DFT results

We ran PET-MAD-S 1.6 (machine-learned potential) on tetragonal CaSr₃Pd in I4mm and found that its polycrystalline shear modulus in the Voigt-Reuss-Hill approximation is 9.60 GPa, its VRH Young's modulus is 24.01 GPa, its single-crystal elastic constant C11 is 36.95 GPa, its single-crystal elastic constant C12 is 10.34 GPa, its single-crystal elastic constant C13 is 8.65 GPa and its single-crystal elastic constant C33 is 21.01 GPa.
We ran HSE06 on monoclinic Pb₃MoO₆ in C2/m and found that its first-shell ⟨d⟩ at the Pb site is 2.546 Å.
When orthorhombic MgSc₃O in Cmmm is calculated with PBEsol, the heat of formation is -1.29 eV atom⁻¹.
When rhombohedral La₂Rh₃Hg in R3̄m is calculated with HSE06, the calculated Eg is 0.00 eV.